{"compound": "Y2PtSe", "space_group": "R3m", "method": "r2SCAN+rVV10", "Y–Pt nearest-neighbor distance [Å]": 2.80, "Y–Se nearest-neighbor distance [Å]": 3.02}
{"compound": "YPdAg2", "space_group": "Cmcm", "method": "r²SCAN", "Pd–Ag nearest-neighbor distance [Å]": 2.74, "Y–Pd nearest-neighbor distance [Å]": 2.86}
{"compound": "CaInGa", "space_group": "P-6m2", "method": "r²SCAN", "In–Ga nearest-neighbor distance [Å]": 2.80, "Ca–Ga nearest-neighbor distance [Å]": 3.06, "Ca–In nearest-neighbor distance [Å]": 3.15}
{"compound": "Na2BaCaCl6", "space_group": "R3", "method": "r2SCAN+rVV10", "Na–Cl nearest-neighbor distance [Å]": 2.70, "Ca–Cl nearest-neighbor distance [Å]": 2.74, "Ba–Cl nearest-neighbor distance [Å]": 3.01}
{"compound": "Sr2MgAu3Zn4", "space_group": "P-4m2", "method": "r²SCAN", "Au–Zn nearest-neighbor distance [Å]": 2.62, "Mg–Zn nearest-neighbor distance [Å]": 2.72, "Sr–Au nearest-neighbor distance [Å]": 3.28}
{"compound": "BaAu2SnGe", "space_group": "P4/nmm", "method": "r²SCAN", "Au–Ge nearest-neighbor distance [Å]": 2.59, "Au–Sn nearest-neighbor distance [Å]": 2.86, "Ba–Au nearest-neighbor distance [Å]": 3.50}
{"compound": "La3Ag4Al2", "space_group": "C2/m", "method": "r²SCAN", "Ag–Al nearest-neighbor distance [Å]": 2.68, "La–Ag nearest-neighbor distance [Å]": 3.22}
{"compound": "K3IrF6", "space_group": "P21/c", "method": "r²SCAN", "Ir–F nearest-neighbor distance [Å]": 2.02, "K–F nearest-neighbor distance [Å]": 2.53}